{"compound": "HgZn2In4Se9", "space_group": "No. 1", "method": "r2SCAN+rVV10", "V/N [Å³ per atom]": 27.0}
{"compound": "BaGa2TiO6", "space_group": "No. 160", "method": "r²SCAN", "formation energy per atom [eV per atom]": -2.72}
{"compound": "Sr3Y2Sb4", "space_group": "No. 62", "method": "r²SCAN", "formation energy per atom [eV per atom]": -1.23}
{"compound": "Al2Hf3N5", "space_group": "No. 156", "method": "r²SCAN", "net magnetization [μB/atom]": 0.00}
{"compound": "Cs10CrO5(N3)5F", "space_group": "No. 1", "method": "HSE", "computed minimum direct energy gap [eV]": 1.65, "computed energy gap including spin-orbit interaction [eV]": 1.65}
{"compound": "cobalt metastannate", "space_group": "No. 161", "method": "r2SCAN+U", "formation energy per atom [eV per atom]": -1.66}
{"compound": "NiScAlS4", "space_group": "No. 13", "method": "r2SCAN+rVV10", "calculated density [g cm⁻³]": 3.48, "energy relative to competing phases [meV per atom]": 33, "cohesive energy [eV per atom]": 4.95}
{"compound": "Co4RhPt", "space_group": "No. 5", "method": "r²SCAN", "formation energy per atom [eV per atom]": -0.03}